At the CCSD(T)//ωB97X-D3(BJ) level, the gas-phase EI fragmentation WH5 + e⁻ → [WH4]⁺ + H + 2e⁻ (remark: not checked against measurements) shows a thermodynamic threshold (T = 0 K) of 11.27 eV.
According to scalar-relativistic ωB97M-V, an isolated Sn⁰–Te⁰ atom pair (lowest electronic state found, head-on collision, by centre-of-mass energy) (remark: not checked against measurements) has a r_min at 1 eV of 1.979 angstrom, a r_min at 3 eV of 1.910 angstrom, a r_min at 10 eV of 1.755 angstrom, a r_min at 30 eV of 1.535 angstrom, a r_min at 100 eV of 1.251 angstrom and a r_min at 300 eV of 1.001 angstrom.
According to r²SCAN-D4//ωB97X-D3(BJ), the gas-phase reaction e + CoCl2(PH3) → PH3⁺ + CoCl2 + 2e (remark: not checked against measurements) has a thermodynamic threshold (T = 0 K) of 10.46 eV.
At the rev-vdW-DF2 level, CH3NH2 adspecies on the Si termination of C54 TiSi2(111) shows a zero-point energy change on adsorption (ΔZPE) of 0.08 eV, a net charge of the adsorbed species by Bader analysis of 0.03 e, an adsorbate-induced work function change, one adsorbate per 1.36 nm² of -0.59 eV and a harmonic ν_max of the adsorbate of 3389 cm^-1.
According to dielectric-dependent r²SCAN hybrid on r²SCAN geometries, interstitial Cl at the Frank partial of interstitial type in Si [Fd-3m] (Burgers vector 1/3⟨111⟩, line along ⟨110⟩, fault plane (111), core structure: 5/7 ring, with every atom fourfold, one defect per 15.4 Å of line) (remark: the same calculation in r2SCAN missed its lab check) has a binding energy to the dislocation in charge state +1 (positive = attractive) of 2.22 eV.
According to r2SCAN, H_i defect in amorphous In-Ga-Zn oxide, cation ratio In:Ga:Zn = 1:1:4 (charge -1, with H bonded to Zn at 1.59 Å, Zn at 2.25 Å, and 2.54 Å from the nearest O) (remark: a learned potential made the glass; this method's wavenumbers just missed their lab check) has a harmonic ν_max of H of 1544 cm^-1 and a net Bader charge of H of -0.41 e.
At the r²SCAN+rVV10 on rescaled r²SCAN geometries level, H trapped at a vacancy of Ni in NiSi [Pnma] (H next to 1 Ni and 1 Si, including the vacancy's formation, H taken from H2 gas, removed Ni referred to the pure element) (remark: not checked against measurements) shows an energy of solution ΔE_sol (ZPE not included) of 2.76 eV and a solution energy E_sol with r²SCAN ZPE of 2.81 eV.
At the LAK on r²SCAN geometries level, a Zn atom (neighbours O at 1.94, 1.94, 1.99 and 2.05 Å; H at 2.13 Å; nearest metal Zn at 2.81 Å; 2.13 Å from the defect) at interstitial H (charge 0; as H on metal; nearest metals Zn at 1.8 Å, Zn at 2.1 Å, In at 2.6 Å, Zn at 2.8 Å and In at 3.1 Å) in InGaZnO4 quenched into the amorphous state at 3 K ps⁻¹ (remark: a learned potential made the glass; the structure isn't a minimum in HSE06; this form is never the stable one in HSE06) shows a s-orbital spin population in the atom's PAW sphere of -0.006 electrons, an atomic p spin population (PAW sphere) of -0.005 electrons and a d contribution to the atomic spin moment inside the PAW sphere of 0.018 electrons.